Relaxed structures from a DFT study of these cases:
- C on O's site with added H near the interface of amorphous HfO2 on amorphous InGaZnO4
- C on O's site near the interface of amorphous HfO2 on amorphous InGaZnO4

They can include metastable forms and reference structures, such as a clean host or a free molecule. Learned potentials proposed many of the starting structures, and made any amorphous part.

A periodic cell (CGa20Hf40In20O159Zn20, charge +2), relaxed in r2SCAN:
260
Lattice="11 0 0 0 11 0 0 0 26.3517" pbc="T T T"
O 7.909 1.083 0.096
O 6.098 8.463 0.117
In 1.732 9.375 0.249
O 5.243 0.116 0.483
O 4.46 5.713 0.473
Ga 0.906 4.406 0.72
O 3.445 8.305 0.679
Zn 5.261 2.041 0.926
In 9.588 2.201 0.881
O 10.434 5.703 1.012
O 0.205 8.052 1.188
O 7.303 5.609 1.629
Zn 7.122 7.687 1.642
O 7.753 9.766 1.551
In 4.853 9.593 1.8
In 1.926 1.111 1.892
O 0.747 10.356 1.922
Zn 7.305 0.606 2.042
O 0.794 2.902 1.998
O 1.905 5.43 1.983
O 3.704 2.226 2.145
In 9.759 9.531 2.052
In 3.669 6.665 2.178
O 6.564 2.447 2.395
Ga 9.028 5.59 2.428
Zn 6.166 4.303 2.461
Ga 0.666 6.789 2.5
O 9.269 3.709 2.622
O 8.861 7.548 2.623
O 9.253 0.939 2.729
O 5.413 7.779 2.737
Zn 2.992 3.856 2.821
O 3.251 10.534 2.825
O 2.006 7.864 3.193
O 4.648 4.884 3.424
O 5.939 10.841 3.386
Ga 1.673 9.682 3.532
Zn 4.413 1.06 3.597
Zn 8.132 2.522 3.727
In 0.149 3.844 3.831
O 10.565 5.937 3.764
O 1.266 0.741 4.097
O 10.507 9.345 4.264
O 7.804 5.699 4.391
O 2.07 4.021 4.54
In 5.958 6.877 4.531
In 10.246 0.551 4.661
Ga 6.882 10.214 4.817
O 3.852 6.764 4.856
In 9.187 7.498 4.851
O 7.254 8.465 4.998
O 10.086 2.741 5.244
O 8.277 0.357 5.34
O 3.871 1.854 5.306
O 7.036 2.935 5.268
O 2.269 9.551 5.382
In 3.77 4.719 5.486
Ga 7.433 4.598 5.836
Ga 3.254 8.105 5.863
In 2.262 0.675 5.966
Zn 5.543 2.023 6.104
O 5.835 5.458 6.261
Zn 0.386 9.14 6.307
O 5.991 10.944 6.308
O 0.241 0.122 6.621
C 0.898 7.224 6.764
O 4.81 8.392 6.805
Ga 10.045 3.188 7.021
O 0.277 6.153 6.999
Ga 7.72 0.691 7.12
O 2.158 7.178 7.102
O 8.664 4.579 7.316
O 3.405 4.429 7.479
Ga 4.929 10.047 7.527
Ga 9.039 6.574 7.565
Zn 5.583 6.806 7.654
O 3.255 10.831 7.689
O 6.389 1.948 7.859
O 9.054 1.892 7.894
O 0.614 3.365 7.901
Zn 1.623 5.032 8.049
O 8.548 10.262 7.99
O 7.356 7.056 8.537
In 10.364 0.152 8.628
O 0.619 9.254 8.689
In 7.624 3.141 9.096
O 5.841 10.268 9.091
Zn 1.72 2.431 9.151
Ga 4.186 4.478 9.202
O 4.531 6.37 9.207
Ga 2.352 10.159 9.227
Zn 5.135 1.269 9.321
O 10.058 6.558 9.251
In 7.604 9.007 9.309
O 3.7 2.692 9.525
O 1.24 0.582 9.583
O 3.445 8.772 9.826
O 6.043 4.381 9.934
O 2.3 5.278 9.994
Ga 10.891 8.143 9.965
Ga 3.036 7.023 10.419
O 3.843 0.224 10.494
O 9.698 0.904 10.494
O 6.58 1.803 10.589
O 8.84 3.819 10.644
In 6.237 6.444 10.617
O 9.311 8.916 10.613
Ga 9.502 5.559 10.714
Ga 4.778 9.626 10.899
O 6.378 8.57 10.976
O 1.298 2.646 11.083
O 1.315 7.728 11.059
In 7.99 0.574 11.481
Zn 0.404 0.697 11.482
In 3.291 1.911 11.562
O 8.117 6.358 11.612
Ga 1.621 4.388 11.655
O 10.889 5.117 11.849
O 4.383 6.726 11.784
Zn 6.583 3.307 11.854
O 3.452 3.963 12.102
In 9.747 3.176 12.523
O 0.363 9.982 12.491
In 8.651 8.387 12.575
O 4.488 9.661 12.732
Ga 4.318 5.315 12.929
Ga 1.075 8.305 12.906
O 7.851 2.131 12.964
O 6.078 4.609 13.127
O 7.749 10.364 13.075
O 10.789 1.564 13.235
O 2.759 1.076 13.354
O 2.013 6.671 13.435
O 10.425 7.497 13.38
O 1.184 3.948 13.598
Zn 5.724 8.547 13.564
Zn 7.718 5.762 13.736
O 7.276 7.61 13.858
O 9.368 4.596 14.011
Zn 10.473 10.691 13.997
Zn 3.321 10.328 14.129
Hf 0.211 5.723 14.158
Hf 1.474 2.155 14.474
Hf 7.428 0.918 14.694
O 1.898 8.893 14.656
O 4.216 5.536 14.755
O 5.661 2.254 15.085
Hf 2.998 7.183 15.261
O 4.733 8.264 15.281
O 9.063 10.874 15.31
Hf 5.617 4.231 15.428
O 0.737 0.334 15.508
O 8.457 2.329 15.749
O 7.319 5.152 15.663
O 1.629 5.709 15.814
O 6.108 10.817 15.774
O 2.91 2.658 15.854
O 0.134 2.801 15.936
O 10.176 6.011 15.923
O 3.367 10.734 16.052
Hf 9.174 4.258 16.221
Hf 4.527 1.265 16.545
Hf 10.043 1.167 16.565
Hf 1.346 9.753 16.73
Hf 5.843 9.021 16.808
O 7.526 8.042 16.942
O 2.42 7.893 17.117
O 10.823 8.271 17.121
O 5.367 4.282 17.356
Hf 0.6 6.421 17.45
Hf 1.779 3.363 17.5
O 10.892 4.349 17.654
O 10.523 10.618 17.81
O 5.083 7.398 17.904
O 5.866 1.473 18.042
O 8.303 4.631 17.978
Hf 9.063 8.758 18.144
Hf 6.765 6.115 18.175
O 9.369 2.001 18.289
O 3.482 2.273 18.268
O 2.277 10.283 18.359
O 2.124 5.161 18.548
O 5.124 9.921 18.544
O 7.995 10.416 18.548
O 1.043 1.996 18.682
Hf 3.562 8.507 19.029
Hf 5.227 3.214 19.164
O 8.139 7.194 19.21
Hf 9.855 3.798 19.322
O 10.611 6.135 19.33
Hf 9.701 0.441 19.631
Hf 6.338 0.262 19.75
Hf 2.582 0.854 19.698
O 5.863 5.296 19.719
O 1.688 7.783 19.688
O 10.011 8.938 19.976
O 6.866 2.507 20.155
O 4.582 1.288 20.38
Hf 1.414 5.778 20.384
O 0.534 0.183 20.623
O 8.67 4.799 20.567
O 3.015 9.934 20.625
O 0.455 4.044 20.732
O 4.293 7.605 20.664
O 9.713 2.217 20.759
O 4.177 3.842 20.799
O 8.143 0.184 20.913
Hf 9.297 6.72 20.919
Hf 0.823 9.133 21.053
O 2.294 2.007 21.394
O 6.013 9.946 21.448
Hf 4.705 5.728 21.596
Hf 7.547 3.547 21.724
O 0.203 7.04 21.762
O 7.931 7.865 21.848
Hf 0.403 2.238 21.87
O 2.582 5.939 21.999
Hf 4.144 2.351 22.329
O 6.553 5.226 22.289
Hf 4.215 9.242 22.256
Hf 7.929 9.812 22.393
O 2.115 8.697 22.618
O 10.108 9.57 22.584
O 4.062 0.242 22.846
O 6.183 2.429 22.872
O 9.009 5.709 22.884
O 5.12 7.41 23.093
O 4.191 4.305 23.228
O 8.727 2.93 23.25
O 0.638 0.842 23.468
O 0.434 3.417 23.518
Hf 7.284 6.767 23.532
Hf 1.582 6.97 23.465
O 8.549 0.143 24.03
O 7.268 8.792 24.108
O 3.271 2.126 24.301
Hf 9.745 4.435 24.313
Hf 10.43 10.439 24.378
O 3.999 9.289 24.518
O 6.16 0.323 24.576
Hf 7.313 2.037 24.585
O 0.147 6.035 24.639
O 3.01 6.368 24.731
Hf 4.164 0.262 24.865
O 5.932 5.876 24.877
O 0.663 8.647 24.911
Hf 1.238 2.111 25.003
Hf 4.07 4.376 25.195
O 8.527 6.406 25.283
Hf 4.633 7.459 25.31
O 8.292 3.632 25.611
O 5.608 3.043 25.672
Hf 7.342 10.043 25.774
O 10.838 0.857 25.944
O 10.785 3.419 25.935
Hf 10.21 7.312 25.885
O 9.337 9.252 25.868
O 2.309 3.727 26.029
O 2.421 0.401 26.149
Zn 7.112 5.062 26.153

A periodic cell (CGa20Hf40In20O159Zn20, charge +2), relaxed in r2SCAN:
260
Lattice="11 0 0 0 11 0 0 0 26.3517" pbc="T T T"
O 7.801 1.021 0.035
O 5.991 8.384 0.121
In 1.771 9.344 0.152
O 4.468 5.622 0.381
O 5.128 0.058 0.471
In 9.394 2.239 0.819
Ga 0.942 4.34 0.788
O 3.383 8.184 0.756
O 10.479 5.678 0.91
Zn 5.234 2.014 0.991
O 0.258 8.078 1.071
O 7.577 9.788 1.534
Zn 6.949 7.537 1.606
O 7.172 5.44 1.701
In 9.669 9.698 1.736
In 4.763 9.544 1.844
O 0.733 10.372 1.812
In 1.889 1.087 1.869
Zn 7.211 0.605 2.044
O 1.901 5.484 1.999
Ga 9 5.537 2.141
In 3.791 6.451 2.137
O 3.699 2.081 2.232
O 0.971 2.997 2.186
O 8.798 7.494 2.153
O 6.696 2.474 2.283
Ga 0.613 6.799 2.316
O 9.245 0.9 2.563
O 9.306 3.734 2.646
Zn 6.199 4.223 2.927
O 5.336 7.74 2.852
O 3.123 10.36 2.945
Zn 2.908 3.666 2.989
O 1.763 7.841 3.368
O 5.792 10.893 3.372
O 4.481 4.813 3.453
O 10.416 6.087 3.566
Ga 1.384 9.724 3.564
Zn 4.152 0.877 3.77
Zn 8.145 2.545 3.782
O 10.278 9.398 3.854
In 0.12 4.079 3.952
O 1.206 0.593 4.164
In 9.078 7.677 4.331
In 10.127 0.497 4.519
O 7.632 6.136 4.598
O 2.072 4.004 4.711
Ga 6.838 10.487 4.795
In 5.772 7.376 4.896
O 7.384 8.792 4.865
O 6.78 3.37 4.987
O 10.2 2.637 5.132
O 3.705 6.772 5.067
O 8.134 0.808 5.185
Ga 2.141 7.555 5.169
O 3.717 1.71 5.443
In 3.784 4.753 5.614
O 1.558 9.198 5.607
Ga 7.313 4.878 5.906
Zn 5.441 2.195 6.032
In 1.982 0.584 6.131
C 0.431 5.324 6.152
O 5.98 0.166 6.302
O 5.667 5.585 6.387
O 1.206 6.333 6.41
O 10.781 10.905 6.496
O 5.152 8.459 6.668
Zn 10.833 8.948 6.685
Ga 10.623 2.861 6.874
Ga 7.717 1.017 7.062
O 0.301 4.602 7.259
O 8.446 5.029 7.383
Ga 4.898 10.092 7.372
O 1.029 1.892 7.639
O 3.14 10.626 7.612
O 6.493 2.336 7.669
O 3.352 4.511 7.669
Ga 9.053 6.862 7.719
O 9.192 2.184 7.784
Zn 5.502 6.968 7.777
O 8.431 10.623 8.046
Zn 1.761 5.303 8.428
In 10.372 0.378 8.515
O 7.382 7.31 8.596
O 0.601 9.417 8.7
In 7.859 3.522 8.897
O 5.686 10.438 8.995
Zn 2.097 2.225 9.179
Ga 2.367 9.967 9.181
Ga 4.386 4.489 9.26
O 4.577 6.42 9.339
O 10.264 6.689 9.284
In 7.492 9.287 9.274
Zn 5.547 1.385 9.427
O 4.002 2.667 9.57
O 3.622 8.867 9.948
O 6.193 4.498 9.999
Ga 10.881 8.344 10.07
O 2.14 0.428 10.223
O 7.217 1.973 10.247
O 2.368 5.47 10.221
O 10.133 0.936 10.443
O 9.06 3.969 10.575
In 6.358 6.598 10.633
O 9.254 9.08 10.561
Ga 3.156 7.168 10.659
Ga 9.671 5.692 10.755
O 1.421 2.758 10.933
O 6.421 8.744 11.008
O 1.378 7.962 11.086
Ga 4.867 9.843 11.071
O 5.077 0.657 11.3
In 8.334 0.676 11.382
Zn 0.701 0.601 11.604
In 3.427 1.84 11.593
O 8.232 6.474 11.577
Zn 6.792 3.337 11.7
Ga 1.718 4.388 11.725
O 0.005 5.204 11.915
O 4.554 6.754 11.929
O 3.534 3.917 12.146
In 9.851 3.249 12.474
In 8.638 8.47 12.559
O 0.207 9.935 12.558
O 4.185 9.4 12.743
O 7.928 2.177 12.888
Ga 4.482 5.222 12.922
Ga 1.041 8.337 12.983
O 8.017 10.495 13.004
O 6.22 4.553 13.12
O 10.767 1.563 13.182
O 2.577 0.975 13.272
O 2.014 6.685 13.432
O 10.388 7.476 13.377
Zn 5.505 8.28 13.483
O 1.183 3.905 13.598
Zn 7.771 5.814 13.75
O 7.21 7.635 13.773
O 9.382 4.617 13.996
Zn 10.269 10.737 13.975
Hf 0.221 5.724 14.147
Zn 3.271 10.309 14.146
Hf 1.42 2.099 14.482
Hf 7.398 0.969 14.627
O 4.266 5.508 14.738
O 1.839 8.855 14.722
O 5.635 2.256 15.048
Hf 2.987 7.135 15.265
O 4.703 8.228 15.3
Hf 5.683 4.229 15.411
O 8.949 10.888 15.382
O 0.647 0.316 15.508
O 8.401 2.365 15.723
O 7.343 5.222 15.688
O 6.072 10.831 15.714
O 2.866 2.613 15.831
O 1.639 5.66 15.825
O 0.065 2.796 15.912
O 10.19 6.019 15.919
O 3.326 10.742 16.035
Hf 9.187 4.267 16.211
Hf 4.51 1.262 16.517
Hf 9.977 1.164 16.581
Hf 1.291 9.737 16.712
Hf 5.834 9.038 16.771
O 7.511 8.049 16.908
O 2.395 7.862 17.122
O 10.798 8.264 17.126
O 5.372 4.266 17.327
Hf 1.758 3.358 17.477
Hf 0.593 6.418 17.452
O 10.877 4.336 17.65
O 10.465 10.609 17.82
O 5.079 7.403 17.889
O 5.838 1.466 18.027
O 8.3 4.615 17.97
Hf 6.744 6.109 18.137
Hf 9.029 8.759 18.127
O 9.317 1.991 18.306
O 3.455 2.275 18.251
O 2.24 10.268 18.337
O 2.105 5.144 18.55
O 5.085 9.92 18.509
O 7.943 10.404 18.546
O 1.01 1.984 18.647
Hf 3.534 8.495 18.995
Hf 5.203 3.212 19.141
O 8.108 7.186 19.185
Hf 9.819 3.793 19.314
O 10.579 6.117 19.318
Hf 9.649 0.429 19.643
Hf 6.291 0.25 19.733
Hf 2.533 0.844 19.668
O 5.828 5.288 19.684
O 1.651 7.766 19.667
O 9.967 8.915 19.968
O 6.824 2.502 20.156
O 4.534 1.27 20.365
Hf 1.379 5.764 20.372
O 0.492 0.17 20.604
O 8.63 4.791 20.557
O 4.255 7.594 20.645
O 2.972 9.917 20.599
O 0.419 4.033 20.733
O 9.666 2.211 20.778
O 4.135 3.833 20.765
O 8.083 0.166 20.91
Hf 9.25 6.714 20.903
Hf 0.783 9.119 21.021
O 2.244 1.994 21.376
O 5.951 9.927 21.436
Hf 4.668 5.713 21.559
Hf 7.513 3.544 21.724
O 0.158 7.029 21.747
O 7.875 7.832 21.847
Hf 0.361 2.248 21.876
O 2.544 5.932 21.985
Hf 4.147 9.22 22.233
Hf 4.1 2.326 22.289
O 6.506 5.218 22.266
Hf 7.858 9.784 22.381
O 2.066 8.685 22.593
O 10.033 9.565 22.557
O 3.983 0.206 22.839
O 6.133 2.402 22.856
O 8.963 5.672 22.88
O 5.039 7.411 23.105
O 4.145 4.279 23.174
O 8.659 2.95 23.289
Hf 1.525 6.958 23.439
O 0.594 0.827 23.454
O 0.358 3.405 23.548
Hf 7.261 6.722 23.554
O 8.469 0.144 23.979
O 7.24 8.751 24.125
O 3.236 2.142 24.282
Hf 10.355 10.449 24.34
Hf 9.67 4.455 24.373
O 6.07 0.285 24.549
Hf 7.265 1.981 24.558
O 0.08 6.053 24.598
O 3.86 9.26 24.59
O 2.931 6.302 24.724
O 5.909 5.83 24.838
Hf 4.083 0.25 24.854
O 0.578 8.668 24.854
Hf 1.155 2.091 25.01
Hf 3.983 4.292 25.13
O 8.502 6.324 25.29
Hf 4.567 7.388 25.276
O 5.56 3.027 25.7
O 8.238 3.577 25.683
Hf 7.194 10.012 25.784
O 10.722 0.863 25.908
Hf 10.147 7.323 25.852
O 9.265 9.29 25.896
O 10.764 3.397 26.01
O 2.342 0.419 26.116
O 2.28 3.647 26.054
Zn 6.792 4.82 26.252

A periodic cell (CGa20Hf40In20O159Zn20, charge +2), relaxed in r2SCAN:
260
Lattice="11 0 0 0 11 0 0 0 26.3517" pbc="T T T"
O 7.904 1.053 0.087
O 6.073 8.412 0.097
In 1.725 9.338 0.243
O 4.416 5.705 0.418
O 5.228 0.13 0.469
O 3.456 8.306 0.649
Ga 0.874 4.358 0.698
O 10.354 5.581 0.815
In 9.589 2.136 0.898
Zn 5.28 2.065 1
O 0.189 7.962 1.158
O 7.63 9.752 1.545
O 7.236 5.474 1.603
Zn 7.027 7.528 1.59
In 4.929 9.601 1.806
In 1.928 1.09 1.886
O 1.86 5.415 1.942
In 9.706 9.515 1.938
O 0.79 10.279 1.913
O 0.738 2.855 1.959
Zn 7.308 0.612 2.086
In 3.645 6.651 2.11
O 3.688 2.234 2.177
Ga 9.028 5.477 2.189
O 6.592 2.458 2.434
O 8.8 7.457 2.431
Ga 0.69 6.798 2.514
O 9.334 0.718 2.554
O 9.199 3.605 2.644
O 5.357 7.763 2.737
O 3.312 10.544 2.782
Zn 3.005 3.861 2.859
Zn 6.259 4.335 2.897
O 2.029 7.865 3.157
O 5.908 10.865 3.427
O 4.543 5.012 3.486
Ga 1.812 9.7 3.507
O 10.493 5.857 3.576
Zn 4.367 1.064 3.685
In 0.112 3.809 3.785
Zn 8.04 2.498 3.909
O 1.279 0.692 4.051
O 10.298 9.242 4.171
O 7.465 5.755 4.356
In 10.21 0.504 4.491
O 2.016 4.034 4.525
In 5.745 7.073 4.65
In 9.02 7.411 4.613
Ga 6.86 10.334 4.892
O 7.215 8.561 5.009
O 3.658 6.913 5.074
O 8.165 0.708 5.158
O 10.137 2.633 5.179
O 6.681 3.164 5.159
O 3.782 1.836 5.366
O 2.196 9.582 5.392
In 3.624 4.854 5.533
Ga 7.157 4.741 5.9
Zn 0.206 9.059 5.939
In 2.089 0.778 6.066
Ga 3.151 8.242 6.149
Zn 5.404 2.134 6.237
O 6.007 0.124 6.37
O 5.623 5.659 6.372
O 0.034 10.921 6.379
Ga 9.701 6.025 6.814
Ga 10.579 2.977 6.944
O 4.781 8.617 6.903
Ga 7.761 0.969 7.057
O 0.073 4.734 7.116
O 8.367 4.765 7.274
C 0.694 7.755 7.33
O 3.245 4.545 7.532
O 1.965 7.481 7.485
O 1.027 1.977 7.599
Zn 5.731 7.094 7.699
Ga 4.992 10.271 7.657
O 8.471 10.369 7.652
O 3.259 10.931 7.74
O 6.547 2.232 7.849
O 9.244 2.04 7.884
O 10.919 7.077 8.081
Zn 1.58 5.357 8.164
In 10.343 0.197 8.327
O 7.321 7.381 8.715
In 7.884 3.584 9.04
O 0.765 9.721 9.007
Zn 2.022 2.451 9.121
Ga 4.285 4.685 9.109
O 4.548 6.635 9.211
O 5.922 10.604 9.208
In 7.816 9.288 9.318
Ga 2.501 10.271 9.299
Zn 5.631 1.659 9.533
O 3.898 2.873 9.59
O 6.105 4.601 9.7
O 2.443 5.553 9.939
O 3.76 9.16 10.035
O 9.54 4.274 10.134
O 9.474 10.49 10.174
O 2.109 0.73 10.309
In 6.356 6.625 10.496
Ga 3.266 7.331 10.469
O 7.468 2.145 10.586
O 9.644 7.815 10.555
Ga 0.035 9.013 10.568
Ga 9.683 5.983 10.773
O 1.166 3.056 10.851
O 1.585 7.913 11.103
O 6.654 8.843 11.095
Ga 5.142 10.064 11.059
O 5.039 1.008 11.321
Ga 1.75 4.719 11.427
In 3.28 2.083 11.586
Zn 0.811 0.64 11.745
In 8.402 0.59 11.683
O 8.039 6.075 11.662
O 0.108 5.445 11.917
O 4.582 6.792 11.881
Zn 6.352 2.706 12.109
In 10.261 3.416 12.109
O 3.297 4.09 12.222
O 0.366 9.796 12.276
O 10.188 1.407 12.471
In 8.545 8.013 12.619
O 4.484 9.701 12.774
Ga 4.407 5.302 12.956
Ga 1.158 8.147 12.956
O 8.544 9.987 12.958
O 2.215 1.103 13.119
O 7.117 1.336 13.214
O 5.953 4.231 13.191
Zn 5.483 8.246 13.435
O 2.077 6.534 13.483
O 10.47 7.462 13.508
Zn 7.606 5.452 13.602
O 0.9 3.651 13.709
O 9.352 4.471 13.825
O 7.036 7.315 13.809
Zn 10.128 10.347 13.83
Zn 3.173 10.401 13.917
Hf 0.22 5.601 14.181
O 1.896 8.851 14.601
Hf 1.221 1.936 14.752
O 4.237 5.514 14.803
Hf 6.792 0.924 15.086
O 0.096 0.066 15.248
Hf 2.971 7.16 15.31
O 4.686 8.199 15.277
O 5.079 2.206 15.363
Hf 5.541 4.155 15.504
O 2.607 0.206 15.579
O 7.279 5.039 15.575
O 8.254 10.696 15.635
O 10.481 2.492 15.702
O 7.902 2.334 15.925
O 1.594 5.723 15.859
O 10.1 5.884 15.88
O 5.361 10.71 15.96
O 2.445 2.698 16.114
Hf 9.068 4.102 16.091
Hf 9.521 0.911 16.552
Hf 1.272 9.862 16.656
Hf 4.037 1.116 16.801
Hf 5.811 8.871 16.822
O 7.489 7.874 16.984
O 2.348 8.066 17.11
O 10.704 8.28 17.065
O 5.406 4.333 17.441
Hf 0.445 6.418 17.391
O 10.914 4.221 17.558
Hf 1.805 3.495 17.847
O 10.702 10.734 17.782
O 8.324 4.596 17.912
O 4.994 7.313 17.856
O 2.608 10.7 18.026
O 5.713 1.384 18.071
Hf 6.774 6.038 18.172
Hf 9.007 8.682 18.178
O 9.284 1.925 18.306
O 8.076 10.439 18.442
O 3.447 2.371 18.452
O 2.106 5.363 18.586
O 5.215 9.759 18.63
O 0.981 2.156 19.009
Hf 3.56 8.469 19.044
Hf 5.286 3.195 19.208
Hf 9.835 3.696 19.246
O 10.538 6.178 19.253
O 8.091 7.182 19.278
Hf 9.738 0.397 19.657
O 1.625 7.892 19.691
Hf 6.309 0.217 19.75
Hf 2.56 0.87 19.826
O 5.867 5.305 19.754
O 10.005 9.1 19.918
O 6.89 2.475 20.186
O 4.593 1.244 20.448
Hf 1.34 5.903 20.401
O 8.622 4.715 20.463
O 3.003 9.938 20.537
O 0.596 0.177 20.637
O 4.251 7.564 20.645
O 0.38 4.154 20.724
O 9.7 2.192 20.778
O 4.214 3.808 20.815
O 8.127 0.112 20.872
Hf 9.237 6.581 20.931
Hf 0.751 9.159 21.103
O 2.311 2.062 21.488
O 6.002 9.904 21.473
Hf 4.696 5.694 21.6
O 0.126 7.065 21.744
Hf 7.604 3.526 21.767
Hf 0.401 2.337 21.869
O 7.983 7.816 21.883
O 2.541 5.939 21.987
O 6.541 5.191 22.287
Hf 4.196 9.226 22.267
Hf 4.18 2.337 22.364
Hf 7.916 9.771 22.399
O 2.107 8.694 22.595
O 10.109 9.573 22.566
O 8.958 5.546 22.817
O 4.024 0.217 22.853
O 6.215 2.428 22.899
O 5.104 7.392 23.072
O 4.172 4.301 23.22
O 8.78 2.86 23.283
O 0.594 0.861 23.438
O 0.459 3.451 23.524
Hf 1.565 6.966 23.47
Hf 7.27 6.715 23.552
O 8.536 0.11 24.022
O 7.262 8.759 24.113
O 3.317 2.128 24.338
Hf 9.717 4.42 24.369
Hf 10.421 10.44 24.382
O 3.996 9.265 24.492
O 6.149 0.305 24.565
Hf 7.355 1.985 24.591
O 0.115 6.035 24.578
O 2.973 6.351 24.712
Hf 4.157 0.237 24.886
O 5.915 5.854 24.868
O 0.638 8.638 24.892
Hf 1.234 2.067 24.988
Hf 4.015 4.345 25.185
O 8.53 6.366 25.201
Hf 4.617 7.43 25.293
O 8.261 3.608 25.614
O 5.604 3.088 25.733
Hf 10.177 7.287 25.849
Hf 7.304 10.019 25.789
O 10.852 0.784 25.932
O 10.766 3.314 25.907
O 9.321 9.251 25.912
O 2.269 3.703 26.01
O 2.41 0.385 26.127
Zn 6.849 4.807 26.208
